Simulation summary

r²SCAN shifted to the HSE06 gap gives KSr2BiF8 in I4/mmm, tetragonal a direct absorption edge (α = 1 μm⁻¹) of 7.14 eV, a theoretical absorption onset relative to the band gap of 0.08 eV, a direct absorption edge (α = 10 μm⁻¹) of 7.19 eV, an α at 589 nm (direct transitions only) of 0.00 per μm and a maximum theoretical PV efficiency for a 0.5-micrometer-thick absorber (direct absorption only) of 0.0 %.